Simulation summary

When the triply charged cation [Ru(C2H7NO)2(H2O)2]³⁺ in water (octahedral, doublet, ligand bound by 2 alcohol OH and 2 amine N, protonated at coordinated alcohol O ×2; ligand, in any protonation state: ethanolamine) is calculated with ωB97M-V/SMD//B3LYP-D4 with no outer waters, the lowest Wiberg bond order from Ru to the ligand's alcohol OH is 0.28, the highest Wiberg bond order from Ru to the ligand's alcohol OH is 0.42, the lowest Wiberg bond order from Ru to the ligand's amine N is 0.49, the highest Wiberg bond order from Ru to the ligand's amine N is 0.51, the min. Ru–O(aqua) Wiberg bond order (WBO) is 0.32 and the highest WBI among the Ru–H2O bonds is 0.40.